DFT-PBEsol run on Mn2V3GaS8 in R-3m (remark: not the ground state) finished: lowest q = 0 optical phonon frequency ν_opt (minus sign if imaginary) = -193.9 cm-1
PET-OMat-S (machine-learned potential) run on Rh₄AuIn₃ in P4/mmm, #123 finished: lowest q = 0 optical phonon frequency ν_opt (minus sign if imaginary) = 61.41 cm-1
PET-OMat-S (machine-learned potential) run on ScAgCu₄ in F4̄3m, #216 finished: lowest q = 0 optical phonon frequency ν_opt (minus sign if imaginary) = 97.06 cm-1
SevenNet-l3i5+D3(BJ) (machine-learned potential) run on SbIn₃Se₆ in P2₁/m, #11 finished: lowest q = 0 optical phonon frequency ν_opt (minus sign if imaginary) = 24.12 cm-1
DFT-r2SCAN run on InGa3P3Sb in P3m1 finished: lowest q = 0 optical phonon frequency ν_opt (minus sign if imaginary) = 42.41 cm-1
PET-MAD-S 1.6 (machine-learned potential) run on AlNbCN in P-6m2 finished: lowest q = 0 optical phonon frequency ν_opt (minus sign if imaginary) = 113.2 cm-1
rVV10 run on C₂₈H₁₄I₂N₄ in P1̄, #2 finished: lowest q = 0 optical phonon frequency ν_opt (minus sign if imaginary) = 42.10 cm-1
SevenNet-l3i5 (machine-learned potential) run on Ba₂Cu₂PSbF₂ in P4mm, #99 finished: lowest q = 0 optical phonon frequency ν_opt (minus sign if imaginary) = 31.67 cm-1
DFT-PBEsol run on ordered Hg₀.₂₅Zn₀.₇₅Te in I4̄2m, #121 finished: lowest q = 0 optical phonon frequency ν_opt (minus sign if imaginary) = 37.27 cm-1
PET-OMat-S (machine-learned potential) run on TiWNiAl₅ in P2, #3 finished: lowest q = 0 optical phonon frequency ν_opt (minus sign if imaginary) = 104.8 cm-1
MACE-MPA-0 (machine-learned potential) run on Hf₃GeN₂ in P6₃/mmc, #194 finished: lowest q = 0 optical phonon frequency ν_opt (minus sign if imaginary) = 42.97 cm-1
MACE-MPA-0 (machine-learned potential) run on LaNiBi₂ in P4/nmm, #129 finished: lowest q = 0 optical phonon frequency ν_opt (minus sign if imaginary) = -59.77 cm-1